## clean AlN(11-20), neutral Mg atom on Al's site, 1.07 nm² cell
r²SCAN+rVV10 results
remark: a state is metallic, and so sensitive to the k-mesh
mean length of the Mg atom's bonds to the host (in the third atomic layer): 2.05 Å